| compound | symmetry | functional | result |
|---|---|---|---|
| trigonal MgCr₂S₄ | P-3m1 | r2SCAN+rVV10 shifted to the HSE06 gap | refractive index n (λ → ∞) 2.80; high-frequency dielectric constant ε_∞ 7.85; refractive index at 589 nm 3.19; Δn(λ → ∞) 0.206; birefringence value (Δn) at λ = 589 nm 0.223; direct absorption onset at α = 1 μm⁻¹ 2.40 eV |
| monoclinic C₁₅H₂₁BrO₂ | P2₁ | r2SCAN+rVV10 shifted to the HSE06 gap | refractive index n (λ → ∞) 1.72; high-frequency dielectric constant ε_∞ 2.96; refractive index at 589 nm 1.75; Δn(λ → ∞) 0.058; birefringence value (Δn) at λ = 589 nm 0.065; reciprocal dispersive power 34 |
| monoclinic Rb₃Th₂NpN₆ | C2/m | r2SCAN shifted to the HSE06 gap | refractive index n (λ → ∞) 2.42; high-frequency dielectric constant ε_∞ 5.84; refractive index at 589 nm 2.61; Δn(λ → ∞) 0.376; birefringence value (Δn) at λ = 589 nm 0.484; direct absorption onset at α = 1 μm⁻¹ 2.56 eV |
| tetragonal Eu₂GdSbO₆ | I4/m | r2SCAN shifted to the HSE06 gap | refractive index n (λ → ∞) 2.01; high-frequency dielectric constant ε_∞ 4.04; refractive index at 589 nm 2.09; Δn(λ → ∞) 0.036; birefringence value (Δn) at λ = 589 nm 0.039; direct absorption onset at α = 1 μm⁻¹ 2.74 eV |